First-principles data

Task: estimate the GGA-PBEsol result for a Rh-on-Co substitution (RhCo) (site 1 of 2) in G-phase Ti$_6$Co$_7$Al$_{16}$ (1-in-7 replacement).
Answer: electronic DOS in a window of about ±0.4 eV centered on the Fermi energy 0.722 states/eV per atom